Calculated properties

LaCsSeTe [R3m] by SevenNet-0 (machine-learned potential) (remark: without LO-TO splitting) => highest-frequency Γ mode without LO–TO splitting 132 cm⁻¹
Hg$_3$SeTe$_2$ [I-4m2], at 2 GPa by DFT (PBEsol) (remark: without LO-TO splitting) => highest-frequency Γ mode without LO–TO splitting 159 cm⁻¹
Mg$_3$CdS$_2$Te$_2$ [R3m] by SevenNet-0 (machine-learned potential) (remark: without LO-TO splitting) => highest-frequency Γ mode without LO–TO splitting 346 cm⁻¹
AlNi$_2$Pd [P4/mmm] by DFT (PBEsol) (remark: without LO-TO splitting) => highest-frequency Γ mode without LO–TO splitting 310 cm⁻¹
Ba2Fe2OSe2H2 [I4/mmm] by DFT (PBEsol) (remark: without LO-TO splitting) => highest-frequency Γ mode without LO–TO splitting 883 cm⁻¹
Mo$_5$CrTa$_6$ [Immm] by DFT (PBEsol) (remark: without LO-TO splitting) => highest-frequency Γ mode without LO–TO splitting 251 cm⁻¹
RbSeO$_2$F [P2$_1$/m] by SevenNet-0 (machine-learned potential) (remark: without LO-TO splitting) => highest-frequency Γ mode without LO–TO splitting 851 cm⁻¹
Bi$_2$Ag$_2$O$_2$SSe [P4mm] by SevenNet-l3i5+D3(BJ) (machine-learned potential) (remark: without LO-TO splitting) => highest-frequency Γ mode without LO–TO splitting 441 cm⁻¹
CaRbClBr$_2$ [Cmcm] by DFT (PBEsol) (remark: without LO-TO splitting) => highest-frequency Γ mode without LO–TO splitting 234 cm⁻¹
TaLuMg$_2$O$_6$ [R3] by MACE-MPA-0 (machine-learned potential) (remark: without LO-TO splitting) => highest-frequency Γ mode without LO–TO splitting 745 cm⁻¹
antiperovskite InLa$_3$O by BEEF-vdW (remark: without LO-TO splitting) => highest-frequency Γ mode without LO–TO splitting 315 cm⁻¹
GaMnSr [P4/nmm] by SevenNet-0 (machine-learned potential) (remark: without LO-TO splitting) => highest-frequency Γ mode without LO–TO splitting 187 cm⁻¹
CaTiAs2O8 [C2/m] by MACE-MPA-0 (machine-learned potential) (remark: without LO-TO splitting) => highest-frequency Γ mode without LO–TO splitting 892 cm⁻¹
Pd$_8$Ge [I4/mmm] by PET-MAD-S 1.6 (machine-learned potential) (remark: without LO-TO splitting) => highest-frequency Γ mode without LO–TO splitting 204 cm⁻¹
Al$_3$Cu$_2$Rh [P-3m1] by PET-OMat-S (machine-learned potential) (remark: without LO-TO splitting) => highest-frequency Γ mode without LO–TO splitting 308 cm⁻¹
Ga$_3$Co$_4$Cr [Pmmm] by MACE-MPA-0 (machine-learned potential) (remark: without LO-TO splitting) => highest-frequency Γ mode without LO–TO splitting 257 cm⁻¹